Simulation summary

Formula; System; Theory; Remark; Initial-state energy on the reaction path, measured from the bare neutral site and isolated NH3 [eV]; Energy of the transition state with respect to the neutral site plus free NH3 [eV]; FS energy referenced to the separated reactants, neutral site and gas-phase NH3 [eV]
normal Si–N bond close to the interface of nitrided SiO2 on Si(001); 1.5 Å into the amorphous SiO2 from interface 1, total charge 0, reaction: Si-N + NH3 → Si-NH2 + H-N; DFT-HSE06; "one path at one site in one model; not checked against measurements"; 1.59; 2.37; 2.05